Calculated properties

r2SCAN meta-GGA predicts that tetragonal NbZn2Ga (P4/mmm) has a modulus of rigidity (G) of 89.3 GPa, a Young's modulus of elasticity of 221 GPa, a negative ratio of transverse to axial strain of 0.24, a theoretical density of 8.14 g/cm^3, an incompressibility K of 140 GPa and a universal anisotropy factor A_U of 0.02. r²SCAN+rVV10 predicts that orthorhombic scandium sesquitelluride (Fdd2) has a modulus of rigidity (G) of 22.0 GPa, a Young's modulus of elasticity of 54.8 GPa, a negative ratio of transverse to axial strain of 0.25, a theoretical density of 5.13 g/cm^3, an incompressibility K of 32.9 GPa and a universal anisotropy factor A_U of 1.8. Experiment gives Sc2Te3 (hexagonal) a density of 5.29 g/cm³ (298 K). r2SCAN meta-GGA gives rhombohedral Tl2Sr(SeO4)2 (R-3m) a modulus of rigidity (G) of 8.9 GPa, a Young's modulus of elasticity of 24.7 GPa, a negative ratio of transverse to axial strain of 0.39, a theoretical density of 6.11 g/cm^3, an incompressibility K of 36.6 GPa and a universal anisotropy factor A_U of 2.3. r²SCAN+rVV10 predicts that Ca4AuBiO (I4mm) has a modulus of rigidity (G) of 22.5 GPa, a Young's modulus of elasticity of 58.5 GPa, a negative ratio of transverse to axial strain of 0.30, a theoretical density of 5.53 g/cm^3, an incompressibility K of 47.7 GPa and a universal anisotropy factor A_U of 0.76.